First-principles data

MnNiCl4 [#65] by PBE → cell volume per atom 20.7 Å³ per atom
PbSiGe2 [#156] by PET-OMat-S (machine-learned potential) (remark: without LO-TO splitting) → highest-frequency Γ mode without LO–TO splitting 340 cm-1
SrYCoO4 [#63], Amm2 configuration, 78% heteroatomic pairs by PW91 → density of states within about 0.4 eV of the Fermi energy 0.373 states/eV per atom
MgS3 [P-421m] by PET-OMat-S (machine-learned potential) (remark: doubtful: it relaxed to a cell whose proportions differ from the given one's by over 8%) → elastic constant C44 0.91 GPa, Poisson's ratio (Hill) 0.246
Fe7Co5Ni2 [#65], [100]–[001] shear strain: +6.75% by PBE → density of states within about 0.4 eV of the Fermi energy 0.929 states/eV per atom, spin polarization near EF -66.80 %, maximum spin magnetic moment on a single atom 2.789 μB, strain-induced change in total energy 19.52 meV per atom, τ 8.085 GPa
PtSTe, 2D sheet by PBEsol (remark: doubtful) → density of states within about 0.2 eV of the Fermi energy 0.986 states/eV per atom
WMoSTe3 [P3m1] by HSEsol (remark: doubtful: the step to a band edge, which was taken from another method's bands, may not hold here) → calculated direct band gap 0.568 eV
HfMoSe4, 2D sheet, in the VMoSe4 lattice by PBE → work function Φ 5.45 eV
Ti2SiO6 [#5], -3% uniaxial deformation along [001], cell otherwise fixed by PBEsol (remark: doubtful) → hole conductivity effective mass (directional harmonic mean) 2.120 m_e
cubic ReO3, at a pressure of 15 GPa by PBEsol → cell parameter a 3.703 Å, theoretical density 7.657 g/cc, mean nearest-neighbor separation 1.852 Å, minimum first-shell distance around O 1.852 Å, largest O–ligand distance in the first coordination shell 1.852 Å, volume change -5.044 % [experiment: ReO3 (ReO3 type, simple cubic, Pm-3m) at ambient pressure: a = 3.742 Å; ReO3 (cubic, Pm-3m) at ambient pressure: density 7.424 g/cm³ (293 K, X-ray density)]
TiGeSi [C2/c], +1% uniaxial strain along [100] by PBE → cell parameter a 4.983 Å, lattice constant b 8.461 Å, unit-cell edge length c 5.001 Å, theoretical density 5.391 g/cc, mean nearest-neighbor separation 2.591 Å, minimum first-shell distance around Si 2.583 Å
TiTaMo2 [#44], under biaxial strain of +3% in the (100) plane by SevenNet-0 (machine-learned potential) → strain-induced change in total energy 16.00 meV per atom, ⟨σ∥⟩ (tension positive) 5.140 GPa